* monoclinic Al1 As3 Ga1 In2 P1 (Pm, no. 6): DFT (r2SCAN) (remark: doubtful: it includes the strain energy of another functional's geometry) energy of mixing ΔE_mix (reference states: In3GaPAs3 and Al3GaPAs3, both in space group Pm) 6.124 meV per atom